Calculated properties

Formula, System, Method, Alloy formation energy referenced to the corresponding TiPtSe₃Te and TiPtS₃Te sheets [meV atom⁻¹]
TiPtSe₂STe, freestanding sheet, GGA-PBEsol, -2.886